DFT results

When Ga3PAs2 in P3m1 is calculated with GAM, the formation energy is -0.31 eV/atom. We ran PET-MAD-S 1.6 (machine-learned potential) on GaAl3NbZr in R3m and found that its formation energy is -0.49 eV/atom.